DFT-r2SCAN run on the (11-21)[1-100] symmetric tilt grain boundary in hcp Ru, pulled along its normal at 0 K with the lateral lattice held, 40-site bicrystal 4.7 Å across at its narrowest with boundaries 13 Å apart, 450 eV cutoff finished: σ̄_lat at peak normal stress, tension positive = 16.1 GPa, tangential stress on the boundary plane at the peak normal stress = 0.0 GPa